Computed values

A surface Hf atom (bonded to 6 O, and to N of the adsorbate; 1.8 Å below the adsorbate-free surface's top heavy atom) beside intact adsorbed BuNH2 on hydroxyl-covered monoclinic HfO$_{2}$($\bar{1}$11) with OH densities of 2.3 nm⁻² (terminal) and 2.3 nm⁻² (bridging) (coverage 0.76 × 10¹⁴ cm⁻²) was studied in r2SCAN on r2SCAN+rVV10 geometries, where its Bader charge of Hf (ground state) equals 2.65 e and its Bader charge of Hf (with the core hole, counting its charge) equals 2.78 e.